Computed values

When Zr_Al in 2H-AlN (charge -1, spin 1, about C3v symmetry, nucleus: Al with 4 N at 1.83 to 1.90 Å, 3.2 Å from the atom with the most spin, mean of 6 alike) is calculated with r²SCAN on HSE06 geometries (remark: the isotropic part lacks core polarization), the isotropic ²⁷Al hyperfine coupling a is 12.4 MHz and the axial ²⁷Al hyperfine coupling b (A∥ = a + 2b) is 0.66 MHz. When the (Hf_Al + F_O) complex in θ-Al2O3 (charge -1, spin 1/2, on the O site with 3 Al at a mean 1.83 Å and the Al site with 6 O at a mean 1.93 Å, about C1 symmetry, nucleus: Al with 6 O at 1.85 to 1.98 Å, 3.15 Å from the atom with the most spin) is calculated with HSE06 (remark: the isotropic part lacks core polarization), the isotropic ²⁷Al hyperfine coupling a is 29.8 MHz and the axial ²⁷Al hyperfine coupling b (A∥ = a + 2b) is 1.11 MHz.